First-principles data

BaLa2Cr2O7 (No. 139) by r2SCAN+U -> barium phonon band centre 119 1/cm, lanthanum phonon band centre 139 1/cm, chromium phonon band centre 316 1/cm, oxygen phonon band centre 388 1/cm
maricite sodium iron(II) phosphate by r2SCAN+U -> sodium phonon band centre 195 1/cm, iron phonon band centre 189 1/cm, phosphorus phonon band centre 646 1/cm, oxygen phonon band centre 498 1/cm